O vacancy near the amorphous Al2O3/β-Ga2O3(-201) interface, 3.1 Å into the β-Ga2O3 from interface 2, at a site bonded to 3 Ga | HSE06 (remark: one site in one model; a metastable level; this method missed its lab check) | vertical level above valence band of β-Ga2O3 (charge +1 to 0) 4.23 eV | relaxation energy after the vertical transition (charge +1 to 0) 1.13 eV | vertical level above valence band of β-Ga2O3 (charge 0 to +1) 1.68 eV | relaxation energy after the vertical transition (charge 0 to +1) 1.42 eV | mass-weighted displacement ΔQ between the charge states (+1/0) 4.3 amu^½ Å